r2SCAN gives Cu₄Ge (Imma) an absorption of a small sphere in water (400 to 700 nm) of 21 μm²/μm³ and an absorption of a small sphere in water (700 to 1350 nm) of 3.6 μm²/μm³.
r2SCAN predicts that TiFe6Ga (Cmmm) has a wavelength (dip in reflectance) of 470 nm and a reflectance (dip in reflectance) of 50 %.
r2SCAN gives Ru₃Rh₂Pt (C2/m) a mean Bader charge (Ru) of 0.14 e, a mean Bader charge (Rh) of -0.01 e and a mean Bader charge (Pt) of -0.40 e.
r2SCAN+U gives Li₄ScCrO₆ (C2) an electron density of states mass of 6.3 m_e, an effective density of conduction states at 300 K of 4e+20 per cm³, a distance to the next conduction band of its spin of 0.08 eV, a distance to the conduction bottom of the other spin of 0.98 eV, a hole mass of 6.8 m_e and a hole density of states mass of 10 m_e.
r2SCAN predicts that Mg₃Zn₂Al (Fd3̄m) has an absorption of a small sphere in water (400 to 700 nm) of 6.8 μm²/μm³ and an absorption of a small sphere in water (700 to 1350 nm) of 2.0 μm²/μm³.
r2SCAN+rVV10 predicts that Rb₄AuH₂F (P2/m) has a mean Bader charge (Rb) of 0.80 e, a mean Bader charge (Au) of -0.78 e, a mean Bader charge (H) of -0.76 e and a mean Bader charge (F) of -0.89 e.
r2SCAN predicts that La₈RuRh₃ (C222) has a states at the Fermi level of 0.82 per eV per atom.
r2SCAN gives Pd₇Cu₄Zn (P3̄m1) an interband ε2 (0.5 eV) of 88, an interband ε2 (0.75 eV) of 54, an interband ε2 (1 eV) of 40, an interband ε2 (1.25 eV) of 32, an interband ε2 (1.5 eV) of 26 and an interband ε2 (2 eV) of 17.